| formula | system | functional | remark | log10 of net reaction events per site per second at 150 °C, disregarding competing reactions | log10 of net reaction events per site per second at 250 °C, disregarding competing reactions | log10 of net reaction events per site per second at 350 °C, disregarding competing reactions | log10 of net reaction events per site per second at 450 °C, disregarding competing reactions |
|---|---|---|---|---|---|---|---|
| amorphous Si3N4 with 4.3 NH2 and 4.3 NH per nm², carrying the product of RuCpEt(CO)2 → RuC9H10O2* (with new covalent bonds) | reaction Ru(C5H5)Et(CO)2* + H2 → RuHEt(CO)2* + CpH, 1.16 nm² cell, gas at 10 Pa | transition-state theory on HSE06-D3(BJ)//r²SCAN+rVV10 | not checked against measurements; its edge-sharing tetrahedra may be unusually reactive; one patch of a glass that a learned potential made; the reference surface relaxed to a lower form; the slab has a lower form | -17.1 | -13.2 | -10.6 | -8.7 |